{"formula": "tetragonal iridium oxide IrO2", "sg": "No. 136", "case": "Ge diffusion via vacancies, on Ir's site, paired with a vacancy of Ir", "xc": "r2SCAN", "net Bader charge of the Ge atom in the transition state [e]": 2.55, "m_Ge at the TS [Bohr magnetons]": 0, "transition-state relaxation volume [Å³]": 0.3, "shortest Ge-O interatomic distance at the saddle point [Å]": 1.84}
{"formula": "Cl-terminated Ge(100)-(2×1) (one Cl per dimer atom)", "case": "surface Ge atom (bonded to Cl and 2 Ge, and to O of the adsorbate; 1.0 Å below the adsorbate-free surface's top heavy atom) beside reacted RuO4 (inserted into a surface bond), coverage 0.78 per nm²", "xc": "r²SCAN on r²SCAN+rVV10 geometries", "remark": "other products may be lower", "ground-state partial charge on Ge from Bader analysis [e]": 1.06, "atoms-in-molecules (AIM) charge on Ge with the core vacancy present and its charge counted [e]": 0.97}